Within DFT (PBE), intermetallic LiScTa (P6₃/mmc) is found to have a formation energy of 0.4 eV per atom.